DFT results

GGA-PBEsol predicts that rhombohedral BaRbCl<sub>3</sub> [R-3, #148] (on the lattice of RbPbCl3) has an effective mass of electrons of 0.45 mₑ.
PBEsol+D3(BJ)-ATM predicts that cubic SrGeBr<sub>6</sub> [Fm-3m, #225] (remark: doubtful: the gap is so narrow that the bands may be inverted) has an effective mass of electrons of 0.29 mₑ.
GLLB-SC gives InAl5As3P3 [P3m1] an effective mass of electrons of 0.34 mₑ.
GFN1-xTB (tight binding) gives rhombohedral B<sub>5</sub>AlN<sub>4</sub>P<sub>2</sub> [R3, #146] (-1% biaxial strain in the (0001) plane) an effective mass of electrons of 0.75 mₑ.
GGA-PBEsol predicts that monoclinic ordered Rb<sub>0.4</sub>Na<sub>0.6</sub>Br [C2/m, #12] (-0.5% uniaxial strain along [001]) has an effective mass of electrons of 0.34 mₑ.
r²SCAN predicts that LaSH [P-6m2] (at 6 GPa) has an effective mass of electrons of 0.39 mₑ.
GGA-PBEsol gives orthorhombic cadmium metavanadate [Amm2, #38] an effective mass of electrons of 1.44 mₑ.
HSE gives tetragonal CdNaPS<sub>4</sub> [I-4, #82] an effective mass of electrons of 0.40 mₑ.